Simulation summary

- Lu2NO [Fd-3m]: SevenNet-l3i5 (machine-learned potential) K_0 183 GPa
- TiCo2Al [P4/mmm]: MACE-MPA-0 (machine-learned potential) K_0 175 GPa
- PbPtO3 [Cmcm], cell parameters taken from BaPtO3: GGA-PBEsol K_0 87 GPa
- BaO6Br2 [C2/c]: GGA-PBEsol K_0 21 GPa
- MgPbSe2 [P4/mmm]: GGA-PBEsol K_0 57 GPa
- Ba2AlTaO6 [Fm-3m]: MACE-MPA-0+D3(BJ) (machine-learned potential) K_0 170 GPa
- tetragonal TiRh: GGA-PBEsol K_0 210 GPa
- Ta2W3TiC6 [P4mm]: PET-OMat-S (machine-learned potential) K_0 322 GPa
- Au7Co [Fm-3m]: HSE03 (remark: not the ground state) K_0 144 GPa
- CdSc2O4 [P-42m]: MACE-MPA-0 (machine-learned potential) K_0 70 GPa
- chalcopyrite AgInTe2: PET-OMAD-S+D3(BJ) (machine-learned potential) K_0 49 GPa [experiment: bulk modulus = 29.6 GPa (chalcopyrite)]
- Ba3Li3CdAu4 [Cm]: PET-MAD-S 1.6 (machine-learned potential) K_0 36 GPa
- EuMgAl3 [I-4m2]: HISS K_0 52 GPa
- Sc3Au2In [P4/mmm]: r2SCAN meta-GGA K_0 96 GPa
- AgCu [P4/mmm]: GGA-PBEsol K_0 138 GPa
- Ti4Mo [R-3m]: HSE06 hybrid DFT K_0 144 GPa